Relaxed structures from a DFT study of the Ga vacancy at the Ga core of the Frank partial of vacancy type in GaAs (F-43m)

They can include metastable forms and reference structures, such as a clean host or a free molecule. Learned potentials proposed many of the starting structures, and made any amorphous part.

The defect in the dipole's cell (As308Ga307, charge -3), relaxed in r2SCAN:
615
Lattice="21.3215 -21.2769 -1.8854 20.0624 21.2769 1.9412 0 0 16.0337" pbc="T T T"
Ga 26.297 -11.026 0.03
As 26.3 -8.571 0.033
Ga 28.548 -7.584 0.007
Ga 7.865 -6.649 0.046
As 21.698 -5.316 0.05
As 28.533 -5.185 0.014
Ga 23.999 -4.541 0.035
As 7.911 -4.179 0.037
Ga 30.571 -3.82 0.022
Ga 10.276 -3.622 -0.033
Ga 3.357 -2.965 0.031
As 24.038 -2.112 0.01
Ga 26.308 -1.279 0.017
As 3.501 -0.479 0.044
As 19.108 -18.348 0.093
Ga 21.492 -17.584 0.094
As 21.586 -15.12 0.073
Ga 23.946 -14.337 0.062
Ga 16.939 -14.114 0.079
As 23.976 -11.873 0.051
As 16.998 -11.647 0.071
Ga 19.344 -10.955 0.065
Ga 12.427 -10.419 0.078
As 19.374 -8.506 0.062
As 12.443 -7.963 0.088
Ga 21.698 -7.758 0.052
Ga 14.81 -7.397 0.059
As 33.05 -7.402 0.061
Ga 35.267 -6.243 0.058
As 14.842 -4.965 0.061
Ga 17.187 -4.33 0.068
As 35.285 -3.725 0.059
Ga 37.639 -2.852 0.057
As 17.237 -1.91 0.093
Ga 19.556 -1.179 0.077
Ga 12.685 -0.601 0.094
As 37.714 -0.357 0.051
Ga 29.528 -1.674 0.227
Ga 14.942 2.122 0.214
As 12.588 1.736 0.861
Ga 9.476 7.598 1.806
As 27.647 -1.96 1.933
As 7.369 6.192 1.941
As 14.086 7.668 1.928
As 9.532 10.059 1.89
Ga 11.676 11.384 1.926
Ga 27.469 -14.274 2.037
As 27.484 -11.767 2.043
Ga 29.687 -10.567 2.027
As 29.757 -8.101 2.046
Ga 25.15 -7.76 2.041
As 25.143 -5.317 2.034
Ga 27.397 -4.371 2.004
As 4.502 -3.852 2.035
Ga 6.888 -3.18 2.047
Ga 34.043 -2.906 2.048
As 7.158 -0.676 2.038
As 34.063 -0.298 2.047
Ga 4.813 0.308 2.028
As 23.001 1.164 2.048
Ga 25.326 1.915 2.038
As 4.974 2.813 2.009
As 32.151 3.443 2.04
Ga 7.385 3.613 2.012
Ga 34.528 4.006 2.031
As 25.316 4.33 2.025
As 18.534 4.52 2.046
Ga 27.675 4.869 2.043
Ga 20.826 5.291 2.028
As 34.648 6.499 2.015
As 27.73 7.316 2.012
As 20.846 7.732 1.995
Ga 30.103 7.841 2.01
Ga 23.163 8.463 1.999
Ga 16.333 8.587 1.967
As 30.123 10.3 2
As 23.189 10.909 1.984
As 16.307 11.03 1.953
Ga 25.531 11.584 1.991
Ga 18.613 11.862 1.967
As 25.564 14.034 1.98
As 18.639 14.318 1.958
Ga 20.979 15.097 1.968
As 21.049 17.557 1.961
As 22.683 -18.41 2.102
Ga 17.932 -17.501 2.096
As 25.127 -15.147 2.068
As 18.063 -15.02 2.082
Ga 20.423 -14.283 2.079
As 20.48 -11.819 2.068
As 13.545 -11.35 2.071
Ga 22.817 -11.046 2.058
Ga 15.896 -10.725 2.074
As 22.84 -8.59 2.053
As 15.92 -8.273 2.074
As 8.957 -7.586 2.054
Ga 18.268 -7.625 2.068
Ga 11.306 -6.978 2.063
Ga 31.867 -6.673 2.068
As 18.292 -5.188 2.071
As 11.321 -4.497 2.065
Ga 20.61 -4.456 2.062
As 31.849 -4.159 2.079
Ga 13.727 -4.119 2.067
As 20.695 -2.02 2.069
As 13.696 -1.723 2.074
Ga 23.017 -1.267 2.066
Ga 16.071 -1.074 2.082
Ga 38.955 0.447 2.052
As 16.247 1.319 2.091
Ga 18.519 2.088 2.063
Ga 13.98 5.271 2.131
Ga 31.803 0.951 2.194
As 11.559 4.764 2.528
As 12.737 1.497 3.383
As 10.85 6.901 3.679
Ga 12.893 8.303 3.912
As 12.887 10.738 3.929
As 15.147 14.259 3.948
As 19.974 20.871 3.949
Ga 26.285 -11.008 4.045
As 26.301 -8.545 4.047
As 12.445 -7.952 4.045
Ga 28.514 -7.451 4.03
As 33.063 -7.418 4.044
As 28.539 -5.032 4.037
Ga 24.03 -4.522 4.049
Ga 30.479 -3.426 4.046
Ga 3.354 -2.968 4.03
Ga 26.53 -1.237 4.041
As 3.498 -0.483 4.003
Ga 1.163 0.391 3.998
Ga 35.365 0.491 4.038
As 26.449 1.14 4.048
Ga 21.87 2.001 4.049
Ga 15.03 2.119 4.026
As 8.554 2.611 4.045
As 35.621 3.031 4.035
Ga 3.754 3.65 3.995
As 28.773 3.979 4.035
As 21.917 4.439 4.037
Ga 31.133 4.465 4.041
Ga 24.231 5.164 4.039
Ga 17.426 5.344 4.048
As 31.207 6.923 4.02
Ga 33.57 7.464 4.021
As 24.276 7.6 4.001
As 17.436 7.779 3.99
Ga 26.62 8.243 3.989
Ga 19.734 8.578 4
As 26.644 10.682 3.988
As 19.749 11.027 3.978
Ga 29.016 11.23 4
Ga 15.13 11.784 3.956
Ga 22.076 11.784 3.985
As 22.12 14.241 3.975
Ga 24.473 14.953 3.985
Ga 17.465 15.129 3.958
As 17.506 17.597 3.951
Ga 19.872 18.394 3.959
As 19.109 -18.348 4.104
Ga 21.495 -17.587 4.107
As 21.586 -15.122 4.086
Ga 23.944 -14.338 4.075
Ga 16.941 -14.115 4.083
As 23.971 -11.871 4.064
As 17.002 -11.648 4.075
Ga 19.348 -10.951 4.073
Ga 12.432 -10.408 4.06
As 19.383 -8.5 4.07
Ga 21.709 -7.75 4.06
Ga 14.808 -7.378 4.084
Ga 7.863 -6.656 4.061
Ga 35.271 -6.238 4.06
As 21.724 -5.305 4.061
As 14.833 -4.941 4.093
Ga 17.183 -4.327 4.076
As 7.902 -4.188 4.066
As 35.277 -3.72 4.052
Ga 37.633 -2.854 4.065
As 24.197 -2.095 4.052
As 17.236 -1.908 4.065
Ga 19.553 -1.175 4.056
Ga 12.693 -0.79 4.131
As 37.723 -0.358 4.056
As 30.554 0.018 4.064
Ga 8.239 0.104 4.149
As 19.562 1.258 4.091
As 15.161 4.514 4.091
Ga 10.268 -3.656 4.17
Ga 11.032 3.106 4.247
Ga 28.768 1.611 4.742
As 10.342 -1.24 4.81
Ga 9.557 7.364 5.795
As 9.599 9.916 5.837
Ga 31.903 0.822 5.932
As 7.354 6.158 5.903
As 13.991 7.544 5.945
Ga 11.68 11.362 5.927
Ga 27.502 -14.296 6.048
As 27.495 -11.785 6.035
Ga 29.715 -10.614 5.953
As 29.767 -8.131 5.995
Ga 31.867 -6.68 6.018
As 31.851 -4.161 6.012
As 4.47 -3.864 6.042
Ga 22.995 -1.278 6.034
Ga 4.669 0.331 6.029
As 22.961 1.153 6.045
Ga 25.256 1.879 6.035
As 4.956 2.817 5.999
As 32.154 3.382 6.019
Ga 7.38 3.607 6.02
Ga 34.516 4.002 6.033
As 25.349 4.313 6.024
Ga 27.697 4.977 5.992
Ga 20.811 5.279 6.041
As 34.649 6.495 6.026
As 27.719 7.392 5.999
As 20.858 7.724 5.999
Ga 30.105 7.86 6.017
Ga 16.248 8.523 5.985
Ga 23.173 8.462 6.002
As 30.128 10.316 6.01
As 23.191 10.906 5.99
As 16.283 10.986 5.965
Ga 25.536 11.564 5.997
Ga 18.592 11.842 5.977
As 25.565 14.02 5.991
As 18.628 14.304 5.966
Ga 20.969 15.089 5.974
As 21.044 17.552 5.965
As 22.694 -18.409 6.116
Ga 17.931 -17.498 6.104
As 25.143 -15.147 6.077
As 18.06 -15.017 6.091
Ga 20.419 -14.281 6.087
As 20.478 -11.817 6.078
As 13.534 -11.333 6.077
Ga 22.814 -11.043 6.067
Ga 15.893 -10.74 6.079
As 22.839 -8.587 6.066
As 15.921 -8.294 6.076
Ga 25.148 -7.755 6.052
As 8.971 -7.593 6.066
Ga 18.265 -7.631 6.074
Ga 11.355 -7.104 6.076
As 25.144 -5.313 6.062
As 18.288 -5.195 6.076
As 11.405 -4.676 6.082
Ga 20.605 -4.462 6.063
Ga 27.398 -4.364 6.068
Ga 13.738 -4.015 6.099
Ga 6.836 -3.179 6.06
Ga 34.061 -2.93 6.062
As 20.668 -2.029 6.058
As 27.671 -1.956 6.141
As 13.844 -1.571 6.138
Ga 16.192 -1.034 6.084
As 6.919 -0.654 6.082
As 34.141 -0.332 6.056
Ga 38.964 0.445 6.063
As 16.049 1.371 6.13
Ga 18.386 2.103 6.077
As 18.506 4.531 6.071
Ga 13.887 5.093 6.078
As 12.098 3.455 6.388
Ga 28.634 1.762 7.23
As 10.367 -1.194 7.342
As 10.709 6.905 7.849
Ga 29.537 -1.689 7.889
Ga 12.825 8.244 7.937
As 12.874 10.702 7.935
Ga 26.296 -11.027 8.048
Ga 28.546 -7.587 8.031
As 33.052 -7.404 8.028
As 28.53 -5.189 8.048
Ga 10.275 -3.622 7.982
Ga 3.357 -2.965 8.048
Ga 26.312 -1.273 8.038
Ga 8.31 0.211 7.973
Ga 1.166 0.393 8.037
As 30.578 0.479 8.009
As 26.407 1.119 8.037
As 19.568 1.253 8.049
Ga 21.873 1.999 8.047
As 8.596 2.831 8.038
As 35.618 3.036 8.04
Ga 3.774 3.65 8.006
As 28.738 4.064 8
As 21.926 4.437 8.037
Ga 31.124 4.44 8.006
Ga 24.236 5.168 8.009
As 31.207 6.908 8.018
Ga 33.564 7.474 8.023
As 24.273 7.601 8.011
As 17.446 7.779 7.985
Ga 26.62 8.23 8.019
Ga 19.741 8.575 7.992
As 26.643 10.672 8.007
As 19.75 11.024 7.982
Ga 29.011 11.228 8.013
Ga 15.111 11.777 7.959
Ga 22.075 11.78 7.99
As 22.112 14.236 7.981
As 15.143 14.259 7.953
Ga 24.462 14.944 7.988
Ga 17.463 15.13 7.967
As 17.509 17.6 7.958
Ga 19.878 18.398 7.968
As 19.999 20.875 7.96
As 19.107 -18.347 8.11
Ga 21.493 -17.584 8.112
As 21.586 -15.12 8.09
Ga 23.946 -14.338 8.079
Ga 16.94 -14.114 8.095
As 23.975 -11.874 8.068
As 16.998 -11.647 8.088
Ga 19.344 -10.955 8.082
Ga 12.427 -10.42 8.094
As 26.298 -8.572 8.051
As 19.375 -8.506 8.08
As 12.443 -7.964 8.105
Ga 21.698 -7.758 8.071
Ga 14.81 -7.398 8.075
Ga 7.865 -6.649 8.062
Ga 35.269 -6.244 8.069
As 21.7 -5.316 8.073
As 14.842 -4.965 8.076
Ga 24.001 -4.541 8.064
Ga 17.187 -4.33 8.081
As 7.911 -4.18 8.053
Ga 30.574 -3.838 8.069
As 35.288 -3.726 8.066
Ga 37.641 -2.853 8.077
As 24.043 -2.111 8.082
As 17.237 -1.91 8.1
Ga 19.556 -1.179 8.074
Ga 12.685 -0.599 8.107
As 3.5 -0.479 8.061
As 37.719 -0.357 8.071
Ga 35.363 0.503 8.06
Ga 10.692 4.407 8.14
As 15.103 4.527 8.119
Ga 17.382 5.347 8.079
Ga 14.943 2.121 8.228
As 12.588 1.737 8.875
Ga 9.475 7.598 9.81
As 14.086 7.669 9.94
As 9.533 10.06 9.886
Ga 11.677 11.382 9.923
Ga 29.695 -10.602 10.033
Ga 27.421 -4.365 10.048
Ga 4.814 0.308 10.044
Ga 31.861 0.955 10.043
Ga 25.309 1.933 10.039
As 4.975 2.812 10.025
As 32.151 3.447 10.038
Ga 7.385 3.613 10.028
Ga 34.532 4.01 10.042
As 25.302 4.343 10.039
Ga 27.655 4.887 10.022
Ga 20.826 5.292 10.038
As 7.369 6.192 9.953
As 34.648 6.501 10.031
As 27.727 7.328 10.017
As 20.846 7.733 10.009
Ga 30.105 7.836 10.024
Ga 23.163 8.465 10.011
Ga 16.333 8.586 9.982
As 30.124 10.297 10.017
As 23.189 10.91 9.998
As 16.307 11.029 9.967
Ga 25.532 11.581 10.001
Ga 18.613 11.862 9.983
As 25.565 14.032 9.994
As 18.64 14.318 9.973
Ga 20.979 15.096 9.985
As 21.049 17.557 9.977
As 22.683 -18.412 10.119
Ga 17.933 -17.5 10.113
As 25.126 -15.151 10.085
As 18.062 -15.02 10.099
Ga 20.424 -14.283 10.096
Ga 27.47 -14.283 10.051
As 20.481 -11.818 10.085
As 27.484 -11.78 10.057
As 13.543 -11.353 10.088
Ga 22.819 -11.045 10.074
Ga 15.894 -10.728 10.091
As 22.844 -8.588 10.072
As 15.917 -8.277 10.091
As 29.77 -8.146 10.051
Ga 25.156 -7.756 10.057
As 8.957 -7.587 10.071
Ga 18.263 -7.629 10.085
Ga 11.305 -6.978 10.079
Ga 31.899 -6.754 10.058
As 25.156 -5.309 10.061
As 18.284 -5.192 10.088
As 11.32 -4.497 10.081
Ga 20.599 -4.459 10.078
As 31.897 -4.255 10.068
Ga 13.726 -4.118 10.082
As 4.503 -3.853 10.05
Ga 6.889 -3.18 10.064
Ga 34.064 -2.933 10.067
As 20.65 -2.021 10.085
As 27.708 -1.94 10.055
As 13.693 -1.723 10.086
Ga 22.951 -1.254 10.076
Ga 16.067 -1.074 10.09
As 7.159 -0.675 10.054
As 34.076 -0.312 10.063
Ga 38.954 0.448 10.071
As 22.986 1.174 10.061
As 16.246 1.319 10.105
Ga 18.517 2.089 10.073
As 18.534 4.52 10.059
Ga 13.981 5.271 10.145
As 11.559 4.766 10.541
As 12.737 1.499 11.399
As 10.849 6.903 11.688
Ga 12.894 8.303 11.923
As 12.886 10.738 11.934
Ga 28.522 -7.57 12.046
Ga 3.356 -2.969 12.047
Ga 29.491 -1.701 12.035
As 3.499 -0.484 12.02
Ga 1.164 0.39 12.015
Ga 15.03 2.12 12.042
Ga 3.755 3.647 12.011
As 31.207 6.91 12.036
Ga 33.569 7.461 12.038
As 24.272 7.609 12.017
As 17.436 7.779 12.007
Ga 26.616 8.25 12
Ga 19.735 8.576 12.016
As 26.644 10.687 12.002
As 19.749 11.026 11.994
Ga 29.018 11.229 12.017
Ga 15.13 11.78 11.97
Ga 22.076 11.783 12.002
As 22.121 14.24 11.992
As 15.148 14.255 11.959
Ga 24.474 14.95 12.001
Ga 17.466 15.127 11.975
As 17.51 17.596 11.968
Ga 19.875 18.393 11.976
As 19.973 20.871 11.968
As 19.108 -18.349 12.121
Ga 21.495 -17.589 12.124
As 21.585 -15.124 12.103
Ga 23.944 -14.344 12.092
Ga 16.939 -14.119 12.101
As 23.968 -11.878 12.081
As 16.999 -11.652 12.093
Ga 19.345 -10.956 12.09
Ga 26.284 -11.032 12.062
Ga 12.432 -10.408 12.078
As 26.288 -8.575 12.064
As 19.377 -8.506 12.087
As 12.443 -7.953 12.061
Ga 21.702 -7.759 12.077
Ga 14.806 -7.38 12.101
As 33.077 -7.449 12.063
Ga 7.863 -6.656 12.078
Ga 35.28 -6.256 12.077
As 21.706 -5.315 12.078
As 28.506 -5.178 12.056
As 14.827 -4.943 12.11
Ga 24.01 -4.542 12.066
Ga 17.176 -4.329 12.092
As 7.902 -4.188 12.082
Ga 30.554 -3.85 12.059
As 35.291 -3.734 12.07
Ga 37.644 -2.854 12.083
As 24.07 -2.111 12.069
As 17.213 -1.909 12.082
Ga 26.354 -1.27 12.064
Ga 19.52 -1.169 12.071
Ga 12.695 -0.788 12.147
As 37.714 -0.357 12.075
As 30.536 0.476 12.068
Ga 35.356 0.502 12.061
As 26.387 1.122 12.061
As 19.551 1.262 12.106
Ga 21.855 2.012 12.062
As 8.556 2.611 12.06
As 35.616 3.036 12.053
As 28.733 4.086 12.058
As 21.911 4.447 12.053
Ga 31.122 4.445 12.058
As 15.16 4.516 12.108
Ga 24.223 5.177 12.056
Ga 17.427 5.343 12.064
Ga 10.269 -3.655 12.186
Ga 8.242 0.104 12.166
Ga 11.033 3.109 12.263
As 10.344 -1.24 12.827
Ga 28.605 1.793 12.826
Ga 9.562 7.35 13.812
As 7.355 6.151 13.92
As 9.604 9.896 13.853
Ga 11.689 11.336 13.945
Ga 29.724 -10.648 13.979
As 29.781 -8.175 14.024
Ga 4.67 0.329 14.045
As 4.957 2.815 14.016
Ga 7.382 3.603 14.037
As 25.337 4.327 14.042
Ga 27.672 5.032 14.04
As 34.645 6.493 14.045
As 27.711 7.433 14.028
As 13.988 7.549 13.962
As 20.858 7.725 14.018
Ga 30.107 7.857 14.036
Ga 16.247 8.522 14.002
Ga 23.172 8.464 14.023
As 30.13 10.315 14.026
As 23.19 10.908 14.009
As 16.281 10.985 13.983
Ga 25.536 11.564 14.016
Ga 18.591 11.84 13.995
As 25.565 14.019 14.009
As 18.628 14.302 13.984
Ga 20.97 15.088 13.992
As 21.047 17.551 13.982
As 22.694 -18.41 14.132
Ga 17.93 -17.499 14.122
As 25.143 -15.151 14.095
As 18.06 -15.018 14.109
Ga 20.42 -14.281 14.104
Ga 27.503 -14.305 14.067
As 20.479 -11.817 14.095
As 27.496 -11.797 14.055
As 13.532 -11.334 14.095
Ga 22.816 -11.042 14.085
Ga 15.892 -10.742 14.097
As 22.843 -8.585 14.081
As 15.918 -8.296 14.093
Ga 25.154 -7.751 14.07
As 8.971 -7.592 14.082
Ga 18.261 -7.634 14.091
Ga 11.354 -7.103 14.094
Ga 31.897 -6.752 14.061
As 25.156 -5.304 14.069
As 18.279 -5.199 14.092
As 11.404 -4.676 14.099
Ga 20.593 -4.465 14.08
Ga 27.42 -4.357 14.06
As 31.893 -4.248 14.058
Ga 13.737 -4.015 14.117
As 4.471 -3.865 14.06
Ga 6.837 -3.178 14.077
Ga 34.077 -2.95 14.076
As 20.619 -2.03 14.076
As 27.727 -1.936 14.054
Ga 22.925 -1.266 14.056
Ga 16.189 -1.032 14.109
As 6.92 -0.655 14.097
As 34.128 -0.343 14.076
Ga 38.962 0.445 14.081
Ga 31.911 0.836 14.091
As 22.933 1.162 14.063
As 16.047 1.372 14.149
Ga 25.221 1.896 14.051
Ga 18.384 2.105 14.098
As 32.149 3.385 14.055
Ga 34.518 4.001 14.057
As 18.505 4.532 14.09
Ga 13.887 5.097 14.095
Ga 20.81 5.281 14.063
As 13.842 -1.571 14.159
As 12.097 3.46 14.404
Ga 28.609 1.78 15.302
As 10.367 -1.194 15.36
As 10.707 6.905 15.874
Ga 8.31 0.211 15.991
As 26.379 1.115 16.035
Ga 3.774 3.647 16.022
As 28.73 4.089 16.025
Ga 24.237 5.168 16.041
As 31.206 6.909 16.039
Ga 33.563 7.473 16.045
As 24.272 7.602 16.033
As 17.445 7.779 16.003
Ga 12.824 8.243 15.96
Ga 19.741 8.575 16.012
As 12.871 10.701 15.965
As 26.641 10.679 16.032
As 19.75 11.024 16
Ga 29.011 11.229 16.03
Ga 15.11 11.774 15.979
Ga 22.075 11.78 16.009
As 22.112 14.235 15.999
As 15.143 14.255 15.977
Ga 24.462 14.943 16.006
Ga 17.463 15.129 15.984
As 17.512 17.599 15.976
Ga 19.881 18.397 15.985
As 19.998 20.875 15.976
Ga 1.166 0.391 16.053
As 30.546 0.506 16.117
Ga 35.355 0.5 16.096
As 19.566 1.254 16.072
Ga 21.87 2.001 16.079
As 8.597 2.83 16.057
As 35.616 3.034 16.061
As 21.926 4.438 16.061
Ga 31.122 4.441 16.052
As 15.101 4.528 16.137
Ga 17.381 5.347 16.099
Ga 26.617 8.24 16.057
Ga 10.693 4.406 16.161
